compound & case & method & remark & net reaction energy per atom removed [eV] \\
\hline
fluorinated β-Ga$_2$O$_3$(010) with 11.6 F/nm² & reaction Ga* + 3 F* + 2 HI(g) → Ga vacancy + GaFI2(g) + 2 HF(g) at a top Ga atom (originally bonded to 3 F and 2 O), cell area 1.37 nm² & rev-vdW-DF2//r2SCAN+rVV10 & r2SCAN+rVV10 missed its lab check on which materials etch; the surface is metastable, as it has a lower form & 2.79 \\